Calculated properties

We ran HSE06 on r2SCAN+rVV10 geometries on a freestanding (011)-oriented HfO2 thin film 6 cation layers thick, cut from the ferroelectric orthorhombic Pca2_1 phase (c as polar axis, positive polar surface functionalized with OH⁻ and negative one with H⁺, areal density 1 per 37 Å² each) (remark: not checked against measurements; sensitive to the arrangement of H) and found that its ΔE_vac (P+ surface minus P− surface) is 1.33 eV and its IE shift vs. bare film (from bulk Ev, avg. of both faces) is 0.22 eV.

We ran PBEsol on r2SCAN+rVV10 geometries on a freestanding (011)-oriented Hf0.5Zr0.5O2 thin film 8 cation layers thick, cut from the ferroelectric orthorhombic Pca2_1 phase (polar c axis, layer-by-layer Hf/Zr ordering, 1 adsorbed HCl per face per 37 Å² surface unit cell) (remark: not checked against measurements; it may have no barrier to the lower form; sensitive to the arrangement of H; only metastable) and found that its ΔE_vac (P+ surface minus P− surface) is -2.44 eV.

When a freestanding (011)-oriented ZrO2 thin film 8 cation layers thick, cut from the ferroelectric orthorhombic Pca2_1 phase (c as polar axis, positive polar surface functionalized with NH2⁻ and negative one with H⁺, areal density 1 per 38 Å² each) is calculated with HSE06 on r2SCAN+rVV10 geometries (remark: not checked against measurements; sensitive to the arrangement of H), the ΔE_vac (P+ surface minus P− surface) is 1.01 eV.